Simulation summary

crystal, symmetry, method, remark, net moment [μB per atom]
rhombohedral Ba3In4O9, R32, r2SCAN meta-GGA, -, 0.00
monoclinic Cu2Hf3Se8Tl2, C2/m, r2SCAN+rVV10, -, 0.00
orthorhombic C2GaTa4, Cmcm, r2SCAN meta-GGA, -, 0.00
monoclinic Ag2HgS2Se2Sn, C2, r2SCAN+rVV10, -, 0.00
monoclinic O48Si23V, C2, r2SCAN meta-GGA, the magnetic order is undecided, 0.01
tetragonal Mo4NbSi3, I4/mcm, r2SCAN meta-GGA, -, 0.00
cubic PbPt2Sc, Fm-3m, r2SCAN meta-GGA, -, 0.00
La3Pd4Ge4, Immm, r2SCAN meta-GGA, -, 0.00
orthorhombic La3Ni2Sn3, Cmcm, r2SCAN meta-GGA, -, 0.00
ZnInGeAs3, C2221, r2SCAN meta-GGA, -, 0.00
HfAu9, C2/m, r2SCAN meta-GGA, -, 0.00
monoclinic Ag2S3SeSnZn, Cm, r2SCAN+rVV10, -, 0.00
hexagonal PRuTm, P-62m, r2SCAN meta-GGA, 4f moments left out, 0.00
triclinic K2MgO10P2W, P1, r2SCAN meta-GGA, -, 0.00
cubic Hf3NY, Pm-3m, r2SCAN meta-GGA, -, 0.00
rhombohedral Ba2C6CaN6O6, R-3, r2SCAN meta-GGA, -, 0.00
AlB2-type CrB2, P6/mmm, DFT (PBEsol), -, 0.00
cubic Cu23Sn6, Fm-3m, r2SCAN meta-GGA, -, 0.00
tetragonal Au3KTl4, P4/mmm, r2SCAN meta-GGA, -, 0.00
monoclinic Ba2LaO6Ta, C2/m, r2SCAN meta-GGA, -, 0.00
tetragonal GeLi2Se4Sr, I-42m, HSE06+D3, -, 0.00
hexagonal BO9Sm3W, P6_3, r2SCAN meta-GGA, 4f moments left out, 0.00
orthorhombic Mg2PtY, Cmcm, r2SCAN+rVV10, -, 0.00
orthorhombic HfISe, Pmmn, r2SCAN meta-GGA, -, 0.00
CuInGeS4, I-4, r2SCAN meta-GGA, -, 0.00
orthorhombic Cs5I2P2, Cmce, r2SCAN+rVV10, the magnetic order is undecided, 0.11
orthorhombic Lu2RuSn2, Pbam, r2SCAN meta-GGA, -, 0.00
trigonal Hg2Sb3, P-31m, r2SCAN+rVV10, -, 0.00
tetragonal BPSi2, I-42d, HSEsol, -, 0.00
trigonal AgBi4Te7, P-3m1, r2SCAN+rVV10, -, 0.00
Ba7MgMn4Fe4O24, Cm, r2SCAN meta-GGA, -, 0.70
Rb2PdSe2, Immm, r2SCAN meta-GGA, -, 0.00